Calculated properties

With derived from displacements and Berry phases for the dielectric response (r2SCAN+U), we obtain for MnTiGeO5 (space group P-1) an ω_min of the polar optical modes of 77 cm-1.
With derived from displacements and Berry phases for the dielectric response (r2SCAN+U), we obtain for double perovskite barium nickel tungstate an ω_min of the polar optical modes of 137 cm-1.
With derived from displacements and Berry phases for the dielectric response (r2SCAN+U), we obtain for SrW2O6 (space group C2/m) an ω_min of the polar optical modes of 115 cm-1.
With derived from displacements and Berry phases for the dielectric response (r2SCAN+U), we obtain for Na2CuTiO4 (space group P-1) an ω_min of the polar optical modes of 142 cm-1.
Calculations on CuZnTiO4 (space group Imma) with derived from displacements and Berry phases for the dielectric response (r2SCAN+U) yield an ω_min of the polar optical modes of 82 cm-1.
Calculations on SrCuO2 (space group Cmcm) with derived from displacements and Berry phases for the dielectric response (r2SCAN+U) yield an ω_min of the polar optical modes of 140 cm-1.
Calculations on NiTi2O5 (space group C2/c) with derived from displacements and Berry phases for the dielectric response (r2SCAN) yield an ω_min of the polar optical modes of 154 cm-1.
Calculations on FeTi2TaO8 (space group Cmmm) with derived from displacements and Berry phases for the dielectric response (r2SCAN+U) yield an ω_min of the polar optical modes of 88 cm-1.
Calculations on Cu5O2(AsO4)2 (space group P-1) with derived from displacements and Berry phases for the dielectric response (r2SCAN+U) yield an ω_min of the polar optical modes of 101 cm-1.
Calculations on BaRuO4 (space group P21/c) with derived from displacements and Berry phases for the dielectric response (r2SCAN) yield an ω_min of the polar optical modes of 62 cm-1.
With derived from displacements and Berry phases for the dielectric response (r2SCAN+rVV10), we obtain for CsHgF4 (space group C2/c) an ω_min of the polar optical modes of 55 cm-1.
With derived from displacements and Berry phases for the dielectric response (r2SCAN), we obtain for Sr2Ru3O8 (space group C2/m) an ω_min of the polar optical modes of 126 cm-1.
Calculations on triclinic iron(III) vanadate with derived from displacements and Berry phases for the dielectric response (r2SCAN+U) yield an ω_min of the polar optical modes of 166 cm-1.
With derived from displacements and Berry phases for the dielectric response (r2SCAN+U), we obtain for MnTe2O5 (space group Pbcn) an ω_min of the polar optical modes of 54 cm-1.
With derived from displacements and Berry phases for the dielectric response (r2SCAN+U), we obtain for Mn2Ti3GeO12 (space group Cmmm) an ω_min of the polar optical modes of 155 cm-1.